Q: What does r2SCAN give for YCu₄Al₂ (#139) ((001) in-plane biaxial strain of -2.4%)?
A: The N(E) within ~0.2 eV of EF is 0.357 states/eV per atom, the total energy per atom referenced to zero strain is 16.87 meV/atom and the average in-plane stress (tensile positive) is -7.829 GPa.

Q: What does r2SCAN-L give for Cr₃Ir₄ (#139)?
A: The N(E) within ~0.2 eV of EF is 0.998 states/eV per atom.

Q: What does HSE06 give for Pd₂Ni₂GeTi (#99)?
A: The N(E) within ~0.2 eV of EF is 0.227 states/eV per atom.

Q: What does r2SCAN give for MoSi4C5 (R3m) (-1% biaxial strain in the (0001) plane)?
A: The N(E) within ~0.2 eV of EF is 0.142 states/eV per atom, the total energy per atom referenced to zero strain is 4.135 meV/atom and the average in-plane stress (tensile positive) is -6.030 GPa.

Q: What does mBEEF give for SrAgO₂ (#123)?
A: The N(E) within ~0.2 eV of EF is 0.150 states/eV per atom and the avg. Fermi velocity vF is 8.574 10⁵ m/s.

Q: What does r2SCAN give for Ga₄AlN₂As₃ (#160) (+2% uniaxial strain parallel to [11̄00])?
A: The N(E) within ~0.2 eV of EF is 0.059 states/eV per atom, the total energy per atom referenced to zero strain is 1.816 meV/atom and the axial stress under uniaxial loading (tensile positive) is 1.372 GPa.

Task: estimate the PBEsol result for WIr₃Co₂ (#12).
Answer: N(E) within ~0.2 eV of EF 1.149 states/eV per atom, spin polarization near EF -21.49 % and largest atomic spin magnetic moment 1.059 μB

Q: What does PBEsol give for TiAu2 (I4/mmm) (+2.4% shear strain between [100] and [001])?
A: The N(E) within ~0.2 eV of EF is 0.618 states/eV per atom, the avg. Fermi velocity vF is 2.021 10⁵ m/s, the spin polarization near EF is 29.72 %, the largest atomic spin magnetic moment is 0.224 μB, the total energy per atom referenced to zero strain is 2.387 meV/atom and the σ_shear is 1.940 GPa.